gaseous SbMe2, name: dimethylantimony / binary-encounter-Bethe (BEB) theory on G0W0 levels//ωB97X-D3(BJ) (remark: not checked against measurements) / total ionization cross section at an incident electron energy of 50 eV 11.7 Å² / total ionization cross section at an incident electron energy of 70 eV 11.8 Å² / total ionization cross section at an incident electron energy of 100 eV 11.0 Å² / total ionization cross section at an incident electron energy of 200 eV 8.19 Å² / total ionization cross section at an incident electron energy of 500 eV 4.58 Å² / total ionization cross section at an incident electron energy of 1000 eV 2.72 Å²
gaseous Ta(OMe)2, name: dimethoxotantalum / binary-encounter-Bethe (BEB) theory on G0W0 levels//ωB97X-D3(BJ) (remark: not checked against measurements; a ground state's spin is unsure) / total ionization cross section at an incident electron energy of 50 eV 15.6 Å² / total ionization cross section at an incident electron energy of 70 eV 16.2 Å² / total ionization cross section at an incident electron energy of 100 eV 15.6 Å² / total ionization cross section at an incident electron energy of 200 eV 12.4 Å² / total ionization cross section at an incident electron energy of 500 eV 7.32 Å² / total ionization cross section at an incident electron energy of 1000 eV 4.45 Å²
gaseous Cu(vtms), name: (vinyltrimethylsilane)copper / binary-encounter-Bethe (BEB) theory on G0W0 levels//ωB97X-D3(BJ) (remark: not checked against measurements) / total ionization cross section at an incident electron energy of 50 eV 22.2 Å² / total ionization cross section at an incident electron energy of 70 eV 23.2 Å² / total ionization cross section at an incident electron energy of 100 eV 22.5 Å² / total ionization cross section at an incident electron energy of 200 eV 18.2 Å² / total ionization cross section at an incident electron energy of 500 eV 11.2 Å² / total ionization cross section at an incident electron energy of 1000 eV 6.95 Å²
gaseous Zr(NMe2)3(O2CH), name: tris(dimethylamido)(formato)zirconium / binary-encounter-Bethe (BEB) theory on Hartree-Fock orbitals with an ωB97M-V threshold (remark: not checked against measurements) / total ionization cross section at an incident electron energy of 50 eV 28.8 Å² / total ionization cross section at an incident electron energy of 70 eV 31.2 Å² / total ionization cross section at an incident electron energy of 100 eV 30.9 Å² / total ionization cross section at an incident electron energy of 200 eV 25.1 Å² / total ionization cross section at an incident electron energy of 500 eV 15.0 Å² / total ionization cross section at an incident electron energy of 1000 eV 9.16 Å²